DFT results

r2SCAN+rVV10 predicts that one N2 molecule in densified SiO2 glass (diffusion bottleneck of a single cell, in an Si9O9 ring, centered 2.12 Å from the closest atom of the guest-free glass, closest contact d(N–O) = 2.42 Å) (remark: the glass is a bond-switching model) has a distance covered in the barrier-crossing hop of 8.3 Å, a largest net host-atom displacement for the hop across the barrier of 0.6 Å, a diffusion barrier of that individual hop from its less stable site, with coarser settings of 0.92 eV and a saddle-point energy of that single hop relative to its lower-energy endpoint (lower-precision settings) of 1.92 eV.